Calculated properties

| crystal | system | method | remark | result |
|---|---|---|---|---|
| amorphous Si3N4 with NH2 and NH surface densities of 4.3 and 4.3 nm⁻² | etch step (*N)2SiF2 + H2O(g) → (*N)SiF2(OH) + *NH (H2O breaking the Si-N back bond; once the site has reacted with 1 HF; the site also has a dative bond to *NH), at the Si that starts bonded to F at 1.64, F at 1.68, N at 1.86, N at 1.96 and N at 1.97 Å, whose 1.96 Å bond breaks, 1.16 nm² cell | r²SCAN+rVV10 | its edge-sharing tetrahedra may be unusually reactive; one patch of a glass that a learned potential made; one site of one small amorphous model; other bonds change too; the surface is metastable, as it has a lower form | product Si-O bond length (new bond) 1.69 angstrom; product N-H bond length (new bond) 1.02 angstrom |
| AlMe2Cl adsorbed on fluorinated MgO(111), with 13.1 bridging F per nm² | non-dissociative adsorption, θ = 1.09 nm⁻² | HSE06-D3//r²SCAN+rVV10 | not checked against measurements; counts from the monomer, though the vapour can be largely dimers | adsorption energy (negative if bound) -0.68 eV |
| CH3CH2O adsorbed on Ru(0001) in the presence of 1.3 preadsorbed ethylbenzene molecules per nm² | 1.59 nm² cell, PhEt: ethylbenzene | RPBE//rev-vdW-DF2 | the same calculation in rev-vdW-DF2 missed its lab check on clean surfaces; the clean surface's cell may differ in width | shift in adsorption energy vs. the clean surface (positive if weaker) 0.20 eV |
| Hf replacing Ga, plus added H, near the interface of an amorphous Al2O3 layer on amorphous InGaZnO4 | in the amorphous InGaZnO4, 3.8 Å away from interface 1 | r2SCAN | one site in one model; one charge is only metastable; the glass itself may hold the carrier; includes a wider rearrangement of the stack; the same calculation in HSE06 missed its lab check | Fermi level above the amorphous InGaZnO4 VBM at which charge states +2 and 0 have equal formation energy 2.40 eV |